DFT results

At the GW (G₀W₀@HSE06) level, TaBiO₄ (space group I4₁/a) shows a theoretical band gap of 4.9 eV. Experiment gives TaBiO4 (phase not stated) a band gap of 2.7 eV. According to r2SCAN+D3(BJ)-ATM, Sn₂TiBa₃O₉ (space group P3̄m1) has a theoretical band gap of 3.4 eV. According to HSE12, Al₂SrS₂Se₂ (space group Cccm) has a theoretical band gap of 4.7 eV. According to SCAN, C40 VSi₂ (+2% (112̄0) biaxial strain) has a theoretical band gap of 0.0 eV. Experiment gives unstrained VSi2 (P6222) a band gap of 0 eV (a metal, no gap). At the evGW@r2SCAN level, AuCsICl (space group Cm) shows a theoretical band gap of 6.8 eV. At the GGA-PBEsol level, Li₂Be₂PBi (space group P4mm) shows a theoretical band gap of 0.3 eV. At the HSE level, SrHgO2 (space group P63/mmc) shows a theoretical band gap of 4.0 eV. According to WC, GaCo₃Sc₂ (space group R3̄m) has a theoretical band gap of 0.0 eV. At the HSE level, arsenopyrite-type RuSbS shows a theoretical band gap of 1.5 eV. According to BLYP, LaSiGe (space group P6/mmm) has a theoretical band gap of 0.0 eV. At the GGA-PBEsol level, A15 SnNb₃ (space group Pm3̄n) (-2% uniaxial strain parallel to [111]) shows a theoretical band gap of 0.0 eV. Experimentally, unstrained SnNb3 (A15, Pm-3n) has a band gap of 0 eV (a metal, no gap). At the DD-RSH-CAM level, delafossite CuAlO2 (space group R-3m) shows a theoretical band gap of 4.2 eV. At the TPSS level, Au₂AgPS₄ (space group I4̄2m) shows a theoretical band gap of 0.3 eV. At the r²SCAN level, K₂SbO₃F (space group I4mm) shows a theoretical band gap of 1.8 eV. At the BEEF-vdW level, NiZnRuTa (space group Pmmm) shows a theoretical band gap of 0.0 eV. According to HSE, ZnMgCdTe₃ (space group Cm) has a theoretical band gap of 2.3 eV. At the HSE level, AuLaGe₂ (space group R3̄m) shows a theoretical band gap of 0.0 eV. At the HSE level, ScSO (space group Cmce) shows a theoretical band gap of 1.6 eV. According to r2SCANh, Ga2AlB3N2P4 (space group Cm) has a theoretical band gap of 1.0 eV. At the PBEsol+DMFT level, CaZr2Ni2 (space group I4/mmm) shows a theoretical band gap of 0.0 eV. At the DD-r2SCANH level, Na4AlInI6 (space group C2/m) shows a theoretical band gap of 3.3 eV. According to DFT-LDA, Sc2ZrIn (space group P4/mmm) (-2% biaxial strain in the (001) plane) has a theoretical band gap of 0.0 eV. At the r²SCAN level, MgSbSe2I (space group C2/m) shows a theoretical band gap of 1.6 eV. According to HSE, Ga2AlPSb2 (space group P3m1) (+1.5% uniaxial strain along [1-100], other dimensions held) has a theoretical band gap of 0.0 eV. According to SCAN0, CdLiSeI (space group R3m) (lattice parameters set to LiHgSeI values) has a theoretical band gap of 3.2 eV. According to r2SCAN+rVV10, SrNiTeO6 (space group P312) has a theoretical band gap of 1.7 eV. According to DFT-LDA, CdCN₂ (space group R3̄m) (+2.4% [112̄0]/[11̄00] shear strain) has a theoretical band gap of 2.2 eV. According to HSE, BaHN (space group Pnma) has a theoretical band gap of 2.5 eV. At the GGA-PBEsol level, Al₃Au₅ (space group P4/mmm) shows a theoretical band gap of 0.0 eV. At the HSE level, ZrSrGe₂O₇ (space group C2) shows a theoretical band gap of 5.8 eV. At the GW (G₀W₀@r2SCAN) level, IO₂F (space group Cc) shows a theoretical band gap of 4.0 eV. According to DFT-LDA, SrSeO₄ (space group I4₁/a) (-2.25% (001) biaxial strain) has a theoretical band gap of 3.7 eV.